PBEsol gives tetragonal BaAuAgGe2 in #119 an elastic tensor component C33 of 112.5 GPa, an elastic tensor component C44 of 41.36 GPa, a ħω_p (directional average) of 5.218 eV, an in-plane Drude plasma frequency of 4.703 eV, a Drude plasma energy ħω_p along the c axis of 6.119 eV and a (ρλ)_avg over directions of 15.08 10⁻¹⁶ Ω m².